Calculated properties

When the initial uptake of tricarbonyl(trimethylenemethane)ruthenium after the inhibitor benzenethiol (100 Pa; a layer with a one-molecule gap in each cell wherever it stays) on clean (0001) surface of ruthenium in comparison with amorphous SiO2 bearing 4.1 OH per square nanometer (at 10 Pa precursor) is calculated with transition-state theory on optB88-vdW//r²SCAN+rVV10 (no better than guessing on published processes) (remark: r2SCAN+rVV10 missed its lab check on sticking probabilities; first steps on ideal surfaces, not a film's selectivity; one patch of a glass that a learned potential made; the reference surface relaxed to a lower form; the slab has a lower form; this approach missed its lab check on selectivity; uptake on Ru(0001) may be too high), the log10 of the uptake rate ratio of Ru(0001) to SiO2 at 150 °C is 4.6.